HSE gives the iron interstitial in monoclinic HfO2 (charge +2, spin 2, about Ci symmetry, nucleus: Hf with 7 O at 2.04 to 2.22 Å, 2.99 Å from the atom with the most spin, mean of 2 alike) (remark: hardly checked against measurements for such a metal; the isotropic part lacks core polarization) a ¹⁷⁷Hf A-tensor eigenvalue of smallest magnitude of 0.64 MHz, a principal component of A(¹⁷⁷Hf) with the second-largest magnitude of 0.76 MHz and a hafnium-177 hyperfine interaction tensor eigenvalue farthest from zero of 0.92 MHz.